At the r²SCAN level, Ge [Fd-3m] (in tension along [100], other stresses relaxed) shows an initial modulus of elasticity of 102 GPa.
At the r²SCAN level, Al [Fm-3m, #225] (compression ∥ [100], all other σ<sub>ij</sub> = 0) shows an initial modulus of elasticity of 100 GPa.
According to r²SCAN, NbN [Fm-3m, #225] ([100] tensile deformation with full transverse and shear relaxation) (remark: in r2SCAN the structure is unstable, or nearly so, even before it's strained) has an initial modulus of elasticity of 649 GPa.
At the r²SCAN level, Ru [P63/mmc] (in tension along [10-11], other stresses relaxed) shows an initial modulus of elasticity of 505 GPa.
At the r²SCAN level, Au [Fm-3m] (in tension along [111], other stresses relaxed) shows an initial modulus of elasticity of 68 GPa.
At the r²SCAN level, Al2O3 [R-3c] (corundum-type structure, in compression along [10-10], other stresses relaxed) shows an initial modulus of elasticity of 433 GPa.
At the r²SCAN level, HfO<sub>2</sub> [P2<sub>1</sub>/c, #14] (baddeleyite-type, a < b < c setting, β = 100°, fully relaxed uniaxial tension in the [010] direction) shows an initial modulus of elasticity of 276 GPa.
According to r²SCAN, AlN [P6<sub>3</sub>mc, #186] (wurtzite, uniaxial compression along [0001], all other stress components relaxed) has an initial modulus of elasticity of 346 GPa.
At the r²SCAN level, C [Fd-3m] (in tension along [100], other stresses relaxed) shows an initial modulus of elasticity of 1093 GPa.
At the r²SCAN level, Al3Sc [Pm-3m] (L12 structure, in tension along [110], other stresses relaxed) shows an initial modulus of elasticity of 198 GPa.
At the r²SCAN level, SiO<sub>2</sub> [P3<sub>1</sub>21, #152] (trigonal α-quartz lattice, stretched along [0001], other strains unconstrained) shows an initial modulus of elasticity of 104 GPa.
According to r²SCAN, NiAl [Pm-3m] (in compression along [111], other stresses relaxed) has an initial modulus of elasticity of 319 GPa.
At the r²SCAN level, Si [Fd-3m, #227] (compression ∥ [111], all other σ<sub>ij</sub> = 0) shows an initial modulus of elasticity of 193 GPa.
At the r²SCAN level, Ta [Im-3m, #229] ([110] tensile deformation with full transverse and shear relaxation) shows an initial modulus of elasticity of 180 GPa.
According to r²SCAN, GaAs [F-43m, #216] (compression ∥ [100], all other σ<sub>ij</sub> = 0) has an initial modulus of elasticity of 86 GPa.
At the r²SCAN level, NiSi [Pnma, #62] (MnP-type, b < a < c, uniaxial tension along [011], all other stress components relaxed) shows an initial modulus of elasticity of 251 GPa.